{"formula": "LaPtGe", "sg": "I4₁md, #109", "xc": "PBE", "volume per atom [Å³/atom]": 23.4}